formula  space group  system  functional  remark  result
Sr5MgIn4  -  slab model of the (110) surface, about 9 Å thick, with Hg for the outermost In  MS1  doubtful  electronic DOS in a window of about ±0.2 eV centered on the Fermi energy 0.713 states/eV per atom
monoclinic WAlO4  P2_1/c, monoclinic  (010) slab, 6.8 Å film  hybrid DFT (HSE06)  -  electronic DOS in a window of about ±0.2 eV centered on the Fermi energy 0.334 states/eV per atom
RhCu4Al5  P4/m  (101) surface, 10.9 Å film  vdW-DF  -  electronic DOS in a window of about ±0.2 eV centered on the Fermi energy 0.315 states/eV per atom
monoclinic FeIr2  C2/m, monoclinic  (100) slab, 9.3 Å film  DFT (PBEsol)  not the ground state  electronic DOS in a window of about ±0.2 eV centered on the Fermi energy 1.276 states/eV per atom; spin polarisation in the vicinity of the Fermi level 1.13 %; largest local magnetic moment (spin contribution) 2.277 μ_B
MoCoSi  F-43m  (110) surface, 3.9 Å film  DFT (LDA)  -  electronic DOS in a window of about ±0.2 eV centered on the Fermi energy 1.205 states/eV per atom; largest local magnetic moment (spin contribution) 0.002 μ_B
tetragonal Ti2TaGe2  P4/mbm, tetragonal  -  DFT (r2SCAN)  -  electronic DOS in a window of about ±0.2 eV centered on the Fermi energy 0.413 states/eV per atom
AlB2  P6/mmm  (10-11) surface, 6.1 Å film  r2SCAN+D3(BJ)-ATM  -  electronic DOS in a window of about ±0.2 eV centered on the Fermi energy 0.271 states/eV per atom
tetragonal PbTe3  P4/nmm, tetragonal  (100) slab, 13.4 Å film  r2SCAN+rVV10  -  electronic DOS in a window of about ±0.2 eV centered on the Fermi energy 0.142 states/eV per atom
tetragonal FeZn  P4/mmm, tetragonal  (110) slab, 10.7 Å film  DFT (PBEsol)  -  electronic DOS in a window of about ±0.2 eV centered on the Fermi energy 0.542 states/eV per atom; spin polarisation in the vicinity of the Fermi level -17.55 %; largest local magnetic moment (spin contribution) 2.466 μ_B
RuIr2Cu2Al4  I-4m2  (100) surface, 8.1 Å film  HSE12s  -  electronic DOS in a window of about ±0.2 eV centered on the Fermi energy 0.343 states/eV per atom
hexagonal CaScB4  P6/mmm, hexagonal  (11-20) slab, 9.5 Å film  hybrid DFT (HSE06)  -  electronic DOS in a window of about ±0.2 eV centered on the Fermi energy 0.179 states/eV per atom
trigonal Ni2AgIn  P-3m1, trigonal  (10-10) slab, 10.2 Å film  DFT (PBEsol)  -  electronic DOS in a window of about ±0.2 eV centered on the Fermi energy 0.702 states/eV per atom
tetragonal LaRuAsO  P4/nmm, tetragonal  (100) slab, 6.1 Å film  DFT (r2SCAN)  -  electronic DOS in a window of about ±0.2 eV centered on the Fermi energy 0.512 states/eV per atom
SrCo2GeN  Cmcm  (100) surface, 7.8 Å film  r2SCAN+rVV10  -  electronic DOS in a window of about ±0.2 eV centered on the Fermi energy 0.723 states/eV per atom
Sc3Au2Cu  P4/mmm  -  DFT (PBEsol)  -  electronic DOS in a window of about ±0.2 eV centered on the Fermi energy 0.746 states/eV per atom; G_VRH 41.33 GPa; polycrystalline Young's modulus (Hill) 110.2 GPa; second-order elastic constant C11 143.3 GPa; second-order elastic constant C12 95.07 GPa; second-order elastic constant C13 91.01 GPa
FePtNi  -  slab model of the (100) surface, about 8 Å thick (on the ordered crystal's own axes)  hybrid DFT (HSE06)  -  electronic DOS in a window of about ±0.2 eV centered on the Fermi energy 0.281 states/eV per atom; spin polarisation in the vicinity of the Fermi level -23.79 %; largest local magnetic moment (spin contribution) 3.532 μ_B
MoNiB2  P21/m  (010) surface, 6.0 Å film  r2SCAN+rVV10  -  electronic DOS in a window of about ±0.2 eV centered on the Fermi energy 0.454 states/eV per atom
monoclinic Mg8In3  C2/m, monoclinic  (100) slab, 4.8 Å film  DFT (LDA)  doubtful  electronic DOS in a window of about ±0.2 eV centered on the Fermi energy 0.456 states/eV per atom
tetragonal TaCo2Ni  I-4m2, tetragonal  (100) slab, 7.2 Å film  hybrid DFT (HSE06)  -  electronic DOS in a window of about ±0.2 eV centered on the Fermi energy 0.389 states/eV per atom; spin polarisation in the vicinity of the Fermi level 3.07 %; largest local magnetic moment (spin contribution) 1.944 μ_B
SrPt2ZnGe  -  slab model of the (100) surface, about 9 Å thick (on the ordered crystal's own axes), with Ni for the outermost Pt  DFT (PBEsol)  doubtful  electronic DOS in a window of about ±0.2 eV centered on the Fermi energy 0.506 states/eV per atom
WSi  -  slab model of the (101) surface, about 11 Å thick, with C for the outermost Si  DFT (r2SCAN)  -  electronic DOS in a window of about ±0.2 eV centered on the Fermi energy 0.343 states/eV per atom
orthorhombic Pd3S  Cmcm, orthorhombic  (100) slab, 7.3 Å film  DFT (r2SCAN)  -  electronic DOS in a window of about ±0.2 eV centered on the Fermi energy 0.471 states/eV per atom
cubic MgAu2Sn  Fm-3m, cubic  (110) slab, 4.8 Å film  DFT (r2SCAN)  -  electronic DOS in a window of about ±0.2 eV centered on the Fermi energy 0.330 states/eV per atom
hexagonal rhodium monoboride  -  (10-10) slab, 5.8 Å film  DFT (PBEsol)  -  electronic DOS in a window of about ±0.2 eV centered on the Fermi energy 0.232 states/eV per atom
CoNiCu4  P3m1  (11-20) surface, 7.5 Å film  DFT (r2SCAN)  -  electronic DOS in a window of about ±0.2 eV centered on the Fermi energy 0.551 states/eV per atom; spin polarisation in the vicinity of the Fermi level -35.67 %; largest local magnetic moment (spin contribution) 2.032 μ_B
rhombohedral HfV3C4  R-3m, rhombohedral  (11-20) slab, 4.5 Å film  DFT (r2SCAN)  -  electronic DOS in a window of about ±0.2 eV centered on the Fermi energy 0.521 states/eV per atom
trigonal La2Pd6Zn  P-3m1, trigonal  (0001) slab, 11.7 Å film  DFT (PBEsol)  -  electronic DOS in a window of about ±0.2 eV centered on the Fermi energy 0.193 states/eV per atom
TaMoS2Se2  P2/m  sheet, 1 layer  rVV10  -  electronic DOS in a window of about ±0.2 eV centered on the Fermi energy 0.577 states/eV per atom
monoclinic LaYFe2CGe2  Cm, monoclinic  (010) slab, 8.0 Å film  DFT (PBEsol)  -  electronic DOS in a window of about ±0.2 eV centered on the Fermi energy 0.747 states/eV per atom; spin polarisation in the vicinity of the Fermi level -7.84 %; largest local magnetic moment (spin contribution) 1.416 μ_B
tetragonal ScRuPtSn  I-4m2, tetragonal  (100) slab, 8.6 Å film  r2SCAN+SOC  -  electronic DOS in a window of about ±0.2 eV centered on the Fermi energy 0.451 states/eV per atom
monoclinic Ti2HfMoC4  C2/m, monoclinic  -  OFR2  -  electronic DOS in a window of about ±0.2 eV centered on the Fermi energy 0.334 states/eV per atom
Ni2In3  P-3m1  (11-20) surface, 8.7 Å film  HISS  -  electronic DOS in a window of about ±0.2 eV centered on the Fermi energy 0.344 states/eV per atom